First-principles data

At the RPBE on rescaled rev-vdW-DF2 geometries level, Ru occupying a single Si vacancy 3.1 Å below the δ-Ni2Si(100) surface with Ni termination (axes b < a < c) (remark: the same calculation in rev-vdW-DF2 missed its lab check on pure metals; the clean slab may be magnetic; a whole plane shifted sideways, so it may depend on the slab's size) shows a substitutional formation energy E_form (Ru supplied by solid ruthenium, Si removed to solid silicon) of 2.86 eV.